Compound; Symmetry; Theory; Crystallographic density D_x [g/cc]; Energy relative to competing phases [meV/atom]; Cohesive energy E_c [eV atom⁻¹]
Zn4Te3Se; I-42m; r2SCAN meta-GGA; 5.56; 13; 2.53